[r2SCAN] AuCu5Sn6 (C2/m, monoclinic), shear strain of +6.75% between the [001] and [010] directions: DOS within ~0.4 eV of E_F = 0.331 states/eV per atom
[PBEsol] YCoNi3Sn6 (Cm, monoclinic), -3% (001) biaxial strain, out-of-plane dimension fixed: DOS within ~0.4 eV of E_F = 0.528 states/eV per atom, strain energy per atom = 26.75 meV per atom, mean in-plane stress σ_∥ (positive = tensile) = -8.204 GPa
[mBEEF] VCrC (P-31m, trigonal): DOS within ~0.4 eV of E_F = 0.669 states/eV per atom
[optB88-vdW] Au7Cu2In2 (Immm): DOS within ~0.4 eV of E_F = 0.305 states/eV per atom
[r2SCAN] VPd4Au3 (Fmmm, orthorhombic) (remark: doubtful: the cells may be in different spin or electronic states, so their differences needn't come from the stated change): DOS within ~0.4 eV of E_F = 0.647 states/eV per atom, largest on-site spin moment = 1.865 Bohr magnetons
[MS1] CeNiAlSi3 (Cmcm, orthorhombic): DOS within ~0.4 eV of E_F = 0.717 states/eV per atom
[HSE06] MnFe3Ni12 (P4/mmm, tetragonal), -0.5% [110] uniaxial strain: DOS within ~0.4 eV of E_F = 0.172 states/eV per atom, DOS spin polarization near E_F = 15.43 %, largest on-site spin moment = 3.872 Bohr magnetons
[HISS] Cu4AlInS6 (Cm), +2% uniaxial strain along [001]: DOS within ~0.4 eV of E_F = 0.373 states/eV per atom, strain energy per atom = 1.769 meV per atom, σ_uniaxial (tensile > 0) = 1.581 GPa
[rVV10] VMo3S7Se (Cm, monoclinic), -1% [001] uniaxial strain: DOS within ~0.4 eV of E_F = 0.341 states/eV per atom, strain energy per atom = 1.041 meV per atom, σ_uniaxial (tensile > 0) = -1.799 GPa
[PBEsol] AlInBi4Se8 (P2/m, monoclinic), -1% [100] uniaxial strain (remark: doubtful: it relaxed to a cell whose proportions differ from the given one's by over 8%): DOS within ~0.4 eV of E_F = 0.411 states/eV per atom, strain energy per atom = 0.419 meV per atom, σ_uniaxial (tensile > 0) = -0.527 GPa
[PBEsol] Ni6Ag2SnPb11 (Pm, monoclinic): DOS within ~0.4 eV of E_F = 0.500 states/eV per atom
[TM] MoReTe4 (Pmmn, orthorhombic): DOS within ~0.4 eV of E_F = 0.388 states/eV per atom
[r2SCAN] Zr4Ir4Si3Ge (Pm, monoclinic), -4.5% [100] uniaxial strain: DOS within ~0.4 eV of E_F = 0.522 states/eV per atom, strain energy per atom = 28.58 meV per atom, σ_uniaxial (tensile > 0) = -12.52 GPa
[r2SCAN] Si7C5Ge2 (R3m, rhombohedral), external pressure of 2 GPa: DOS within ~0.4 eV of E_F = 0.159 states/eV per atom
[HSE06] FeRuCo16 (C2/m, monoclinic): DOS within ~0.4 eV of E_F = 0.349 states/eV per atom, DOS spin polarization near E_F = -35.01 %, largest on-site spin moment = 3.321 Bohr magnetons
[r2SCAN] V3MnGa2C2 (P-3m1), P-3m1 order with 17% unlike pairs: DOS within ~0.4 eV of E_F = 0.451 states/eV per atom, DOS spin polarization near E_F = -19.36 %, largest on-site spin moment = 2.874 Bohr magnetons, energy relative to the P3m1 ordering = -0.550 meV per atom
[optPBE-vdW] YMnFeSi2 (F222, orthorhombic), ordered variant in F222: DOS within ~0.4 eV of E_F = 0.751 states/eV per atom, DOS spin polarization near E_F = -34.53 %, largest on-site spin moment = 1.884 Bohr magnetons
[HSE06] Mg2In4AlZnSn4 (I222, orthorhombic), (010) biaxial strain, ε = -1.5%: DOS within ~0.4 eV of E_F = 0.312 states/eV per atom, mean in-plane stress σ_∥ (positive = tensile) = -1.549 GPa
[LAK] CoNiSi4 (Pmmn, orthorhombic), (100) biaxial strain, ε = +3%: DOS within ~0.4 eV of E_F = 0.193 states/eV per atom
[BEEF-vdW] Mn2CoPd9 (P4/mmm): DOS within ~0.4 eV of E_F = 1.036 states/eV per atom, DOS spin polarization near E_F = -30.83 %, largest on-site spin moment = 4.041 Bohr magnetons
[LDA (VWN)] Cu2CdSnSe4 (C2): DOS within ~0.4 eV of E_F = 0.473 states/eV per atom
[PBEsol] Co8Fe4AlSi3 (Pm-3m): DOS within ~0.4 eV of E_F = 1.038 states/eV per atom, DOS spin polarization near E_F = -65.43 %, largest on-site spin moment = 2.717 Bohr magnetons
[PBEsol] Cu2SnTe3 (Cmc21, orthorhombic), +2% (001) biaxial strain, out-of-plane dimension fixed: DOS within ~0.4 eV of E_F = 0.375 states/eV per atom, strain energy per atom = 7.660 meV per atom, mean in-plane stress σ_∥ (positive = tensile) = 2.219 GPa
[optB88-vdW] C8H8O2Te2 (P-1, triclinic), external pressure of 6 GPa: DOS within ~0.4 eV of E_F = 0.084 states/eV per atom